ZnBeTe2 [Pmn21]; r2SCAN+rVV10; formation energy from the elements -0.48 eV/atom